1. triclinic C12H9BrN2 (space group P-1): r²SCAN+rVV10 field gradient Vzz (Br) 6.37 ×10²¹ V/m², field gradient's asymmetry (Br) 0.30, quadrupole coupling size (Br) 47.6 MHz, highest NQR line (Br) 24.1 MHz
2. monoclinic NaMoO5P (space group C2/c): hybrid DFT (HSE06) calculated least direct gap 0.83 eV